Computed values

ωB97M-V/SMD//B3LYP-D4 run on the aqueous cleavage of the Sn-O bond of Sn(OH)3-OGa(OH)2(H2O) (a cluster model of an oxide of In, Ga, Zn or Sn, such as IGZO or ITO) by H3PO4, 3 further explicit waters, etchant at 1 mol/L, an alternative to the lowest path found, a path on which the metal first binds the new group (remark: this method missed its lab check; the metal has fewer neighbors than in many solids, so may react far more easily than its film; the metal may hold too few waters; ωB97M-V's barriers on metals are below measured ones; forms with a further bridge, which can be much lower, were left out) finished: overall free-energy barrier ΔG‡ (25 °C, largest climb from the reactants or any earlier minimum) = 60.9 kJ mol⁻¹
ωB97M-V/SMD//B3LYP-D4 run on the aqueous cleavage of the Si-N bond of Si(NH2)2(OH)-NHSiH3 (a cluster model of silicon nitride) by water (helped by NH3), 3 further explicit waters, etchant at 1 mol/L, associative path (remark: this method missed its lab check; ωB97M-V's Si-N barriers are far below those from measured etch rates) finished: overall free-energy barrier ΔG‡ (25 °C, largest climb from the reactants or any earlier minimum) = 57.4 kJ mol⁻¹, log10 k (Eyring, per bond, k in s⁻¹, 25 °C, 1 M etchant) = 2.7, Eyring log(k2/M⁻¹ s⁻¹) per bond at 25 °C and infinite dilution = 2.7